formula  space group  functional  result
Cl6KMgY  P312  r²SCANh  calculated least direct gap 6.05 eV; density 2.51 g/cm³
BBaLiO3  P21/c  r2SCAN  net moment 0.0 μB per atom